Computed values

formula & space group & case & theory & remark & result \\
\hline
Hf_Zr in a-Ru50Zr50 & - & mean over sites & PBEsol on r²SCAN geometries & not checked against measurements; a learned potential made the glass; only 1 site gave a value; sites were chosen for an easy hop of the host's atom & dopant–vacancy pair binding energy, adjacent Zr vacancy, positive if attractive -0.05 eV; migration barrier into a neighboring Zr vacancy 0.37 eV \\
amorphous ternary oxide containing indium and zinc in a mole ratio of 1 to 5 & - & Zn atom (neighbours O at 1.95, 1.98 and 2.05 Å; H at 1.57 Å; nearest metal Zn at 2.63 Å; 1.57 Å from the defect) at an O vacancy with one H 2.2 Å away (charge -1; as H on metal; the missing O was bonded to 4 Zn; the metals nearest to the vacant site are Zn at 1.6 Å, Zn at 1.6 Å, Zn at 1.9 Å, Zn at 2.3 Å and Zn at 3.4 Å) & HSE06 on r²SCAN geometries & such values missed their lab check; a learned potential made the glass; it may ionize in a larger cell; metals trap two of the electrons, and in HSE06 such forms are almost never as stable as charge +1 & ⁶⁷Zn quadrupole coupling C_Q (eQV_zz/h) 24.3 MHz; EFG asymmetry parameter η 0.37 \\
rearranged, initially bare m-ZrO2(001) slab with O replaced at an areal density of 2.8 nm⁻² by 2 Br per O & - & reaction O(surface) + 2 HBr(g) → 2 Br(surface) + H2O(g), 1.07 nm² cell & RPBE//r²SCAN+rVV10 & not checked against measurements; a rebuilt layer, which a real surface needn't reach & mean energy change of the reaction on going from zero to this coverage -0.92 eV; ΔE_r averaged over the coverage interval starting at 0.9 nm⁻² and ending at this coverage -0.38 eV \\
the aqueous equilibrium [Cr(C6H4O2)(H2O)4]⁺ ⇌ [Cr(C6H4O2)(OH)(H2O)3] + H⁺ & - & ligand, in any protonation state: catecholate & ωB97M-V/C-PCM//B3LYP-D4 with no outer waters and a literature proton hydration energy & the same calculation in ωB97M-V/SMD missed its lab check & acid dissociation constant (pKa) at 25 °C 1.9 \\
an interstitial N2 molecule in amorphous In-Ga oxide (In:Ga = 1:2) & - & - & HSE06 (relaxed in HSE06) & a learned potential made the glass; not checked against measurements; a lower hop is often missed; one hop doesn't show how mobile it is & standard deviation σ over sites neighbouring voids of the smallest energy barrier for N2 to reach another site in one jump in the 0 charge state 0.70 eV \\
Sn diffusion in bulk hcp Ru & - & - & GGA-PBEsol & the same calculation in r2SCAN missed its lab check & substitutional tin energy relative to the most stable tin state there 0.00 eV; relative energy of the substitutional Sn–vacancy pair on Ru sites, referenced to the most stable Sn state there 2.44 eV \\
short-circuited Mo(110)/Hf0.5Zr0.5O2(001)/Mo(110) capacitor with a polar Pca2_1 film & - & 8 cation planes thick, ordered alloy, bcc Mo strained to fit the film, single domain, polarization counted from cubic fluorite, with Sn in place of all the outermost cations at its top interface, polarized toward the top interface, planes counted from the interface that the polarization points away from & r²SCAN+rVV10 & not checked against measurements; an interface reacted & mean QTAIM charge of the cations in cation plane 7 2.66 e; mean QTAIM charge of the cations in cation plane 8 1.39 e \\
alpha-Al2O3 & R-3c & Os on Al's site, charge -2, spin 1/2, about C1 symmetry, nucleus: O with 4 Al at 1.84 to 2.01 Å, 3.2 Å from the atom with the most spin & HSE06 hybrid DFT & this charge is never the stable one & p-projected spin magnetization within the atom's PAW sphere 0.002 electrons \\